amorphous InGaZnO4 (a-InGaZnO4), O atom (neighbours Ga at 1.81 Å (which has 4 O), Ga at 1.94 Å (5 O), In at 2.07 Å (5 O)), non-defective cell, melt-quench realization 6
functional: r2SCAN ΔSCF
remark: not checked against measurements; a learned potential made the glass
core-level O 1s binding-energy shift (relative to its element's mean in the defect-free film): 0.32 eV